Ga-terminated GaAs(001) capped with Al2O3, Ga dangling bond (backed by two As and one O) (charge +1; 0.9 Å into the GaAs from the interface; nearest its centre are Ga at 0.0 Å, O at 1.8 Å and As at 2.4 Å) in a stack by PBEsol on HSE06 geometries (remark: atoms' shifts narrowly missed their lab check; one small model of the interface) → defect-induced initial-state ΔE_B(Ga 2p) for one atom at a distance of 3.6 Å from the defect center 0.34 eV, defect-induced initial-state ΔE_B(O 1s) for one atom at a distance of 3.7 Å from the defect center 0.24 eV, defect-induced initial-state ΔE_B(O 1s) for one atom at a distance of 3.8 Å from the defect center 0.23 eV, defect-induced initial-state ΔE_B(Ga 2p) for one atom at a distance of 3.9 Å from the defect center 0.30 eV, defect-induced initial-state ΔE_B(O 1s) for one atom at a distance of 3.9 Å from the defect center 0.30 eV, average initial-state As 3d BE shift due to the defect for 2 atoms 4.0 Å from its center 0.26 eV